Simulation summary

Ga₃Zr(100) slab in I4/mmm, 5.8-Å-thick slab
functional: SevenNet-0 (machine-learned potential)
surface energy per unit area: 1.20 J/m^2

AlGa₂As₃ in P2, Si_As (next to 2 Al and 2 Ga), substituted fraction x = 1/12
functional: PBE
lattice parameter a: 5.741 Å
lattice parameter b: 5.743 Å
c: 9.148 Å
average nearest-neighbor distance at the 4-coordinate dopant site: 2.445 Å
ΔV_atom/V_atom: -0.038 %

PbO in Pmn21, sheet, 1 layer
functional: PBE+D3(BJ)
mean distance to the closest neighbouring atom: 2.242 Å
vertical height h between the lowest and highest atoms: 2.767 Å
lattice parameter a: 3.538 Å
lattice parameter b: 3.614 Å

MgCsCl₃, (11-20)-cut slab, ~7 Å thick, indexed on the ordered crystal's axes, outermost Cl replaced by H
functional: PBE0@PBE
theoretical direct band gap: 5.895 eV